{"compound": "Ni7Ge (nickel germanide)", "space_group": "Fm-3m, cubic", "method": "HSE", "calculated band gap [eV]": 0.0}